DFT results

* BaMg₃TiN₄ [Cm], at 300 K: r2SCAN wavenumber below which modes carry 50% of the heat in a polycrystal with 100 nm grains 146 cm⁻¹, wavenumber below which modes carry 90% of the heat in a polycrystal with 100 nm grains 343 cm⁻¹